Computed values

AgAu₄ [C2/m], point defect In_Au, 1 of 24 replaced | PBEsol | substitution energy -0.43 eV
AgCa₂NaBr₆ [R3], point defect Lu_Ca (site 1 of 2), 1 of 6 replaced | r²SCAN | substitution energy 2.36 eV
ordered Zr₀.₅Ti₀.₅Se₀.₅Te₁.₅ [Pm], point defect Fe_Ti, x_Fe = 25% | rVV10 | density of states within about 0.4 eV of the Fermi level 0.514 states/eV per atom | spin polarisation near the Fermi level -12.97 % | net spin moment of the cell 1.508 μB | largest spin moment on one atom 1.779 μB
LaRhGe [I41md], (110) surface, 7.6 Å film | BEEF-vdW | density of states within about 0.2 eV of the Fermi level 0.702 states/eV per atom
AgAuBaGe₂ [I4̄m2], (100) slab, 9.1 Å thick film | PBEsol | work function 3.79 eV
CaMgSc2Zn4 [R-3m], (10-10) surface, 5.4 Å film | PBEsol | density of states within about 0.2 eV of the Fermi level 0.702 states/eV per atom
Ni2AgIn [P-3m1], Ge substituting for In (6-fold site), 1 in 9 | PBEsol | density of states within about 0.4 eV of the Fermi level 0.831 states/eV per atom
double perovskite WCoSr₂O₆ [I4/m], (100) slab, 8.3 Å thick film | HISS (remark: not the ground state; doubtful: this k-mesh is coarse for a metal) | ionization potential 6.20 eV
Zn2SiGeAs4 [Ama2] | BLYP (remark: doubtful: it includes the strain energy of another functional's geometry) | energy of mixing from ZnGeAs2 and ZnSiAs2 in the Ama2 structure -7.617 meV/atom
Al5PSb3As [Cm] | WC | formation energy -0.28 eV/atom
Zn₂Mg₂Cu₄Au [Imm2] | PBEsol | formation energy -0.12 eV/atom
CoLuH₃ [Cmcm] | HSEsol | calculated band gap 0.00 eV
Al₄Ga₂AsSb₅ [C2], point defect Sb_Al⁰ (next to 4 Sb), 36-atom simulation cell | r²SCAN | mean outward shift of the defect site's first shell of neighbours 0.248 Å | largest shift of a host atom 0.258 Å
Cu₃Sc₃SeS₅ [P31m] | HSE06 | density 4.133 g/cm³ | mean distance to the nearest neighbour 2.367 Å | lattice constant a 6.545 Å | lattice constant c 6.116 Å | mean distance from Se to its 3 nearest neighbours 2.493 Å | mean distance from S to its 3 nearest neighbours 2.407 Å
Sn₂ZrSSe₅ [Cm], point defect S_Sn⁰ (next to 2 S and 4 Se), 27-atom simulation cell | rVV10 | density of states within about 0.4 eV of the Fermi level 0.232 states/eV per atom
laurionite-type BaHOCl, point defect Hᵢ⁰, 32-atom simulation cell | GW (G0W0 from HSE06) | calculated widest gap near the Fermi level 5.319 eV | calculated gap between filled and empty levels 1.949 eV
Al₄NAs₃ [C2], point defect V_Al⁰ (next to 4 As), 48-atom simulation cell | r²SCAN | density of states within about 0.4 eV of the Fermi level 0.132 states/eV per atom
Al₃Cr, (0001) thin film, ≈9-Å-thick layer | PBEsol | density of states within about 0.2 eV of the Fermi level 0.535 states/eV per atom | spin polarisation near the Fermi level 17.30 % | largest spin moment on one atom 2.184 μB
ScOI [C2/m] | rVV10 | calculated smallest direct gap 1.972 eV
MnCo2Al [Fm-3m], Pt substituting for Co, 1 in 16 | HISS | density of states within about 0.4 eV of the Fermi level 0.465 states/eV per atom | spin polarisation near the Fermi level -48.27 % | net spin moment of the cell 49.64 μB | largest spin moment on one atom 3.723 μB
Ti₄Bi₂O₁₁ [P1̄], point defect P_O (site 5 of 6), 1 of 22 replaced | HSE06 | substitution energy 6.92 eV
Ta2Co [I4/mcm] | HSE06 (remark: doubtful: it includes the strain energy of another functional's geometry) | formation energy -0.05 eV/atom
IrCuGeS₄ [Imma], point defect V_S⁰ (next to 1 Cu, 1 Ge and 2 Ir), 28-atom simulation cell | r²SCAN | calculated widest gap near the Fermi level 0.699 eV | calculated gap between filled and empty levels 0.699 eV
Ba3Mg2Cu2Sb4 [P-3m1], neutral Ba vacancy (9-fold site), 44-atom cell | r²SCAN | mean outward shift of the defect site's first shell of neighbours -0.012 Å | largest shift of a host atom 0.086 Å
NbMoSn2S8 [Pmm2], Ti substituting for Sn (site 2 of 2), 1 in 4 | r2SCAN+rVV10 | substitution energy -3.43 eV
Ca4PbTe5 [I4/mmm], (100) surface, 6.7 Å film | PBEsol | surface energy 0.70 J/m2
GeTiTe₃ [R3̄], two-dimensional crystal, 1L nanosheet | HSE06+D3(BJ) (remark: doubtful) | calculated band gap 0.73 eV
Mg2GaGe [P21/m], (010) surface, 4.0 Å film | r²SCAN | ionization potential 3.97 eV
ordered BaCu₂Sn₀.₅Ge₁.₅ [C222], point defect Sb_Ge (4-fold site), 1 of 9 replaced | HSE06 | substitution energy -0.55 eV
Ti2SiMoC4 [P3m1], Ge substituting for C (next to 1 Si and 3 Ti), 1 in 16 | LAK | density of states within about 0.4 eV of the Fermi level 0.324 states/eV per atom
GaLa₃ [P6₃/mmc], point defect Si_Ga, 1 of 6 replaced | PBEsol | density of states within about 0.4 eV of the Fermi level 1.064 states/eV per atom
AlGa₃Sc₂N₆ [Cmmm], (010) slab, 12.8 Å thick film | HSE06 | calculated smallest direct gap 1.588 eV